Simulation summary

Hf at the Σ17 (530)[001] symmetric tilt boundary in bcc Mo, solute swapped for a Mo atom 2.6 Å from the plane of the boundary, one per 0.87 nm² of boundary area; r²SCAN (remark: this method missed its lab check); energy of the segregated solute minus that of the solute on a substitutional site in bulk Mo: 0.26 eV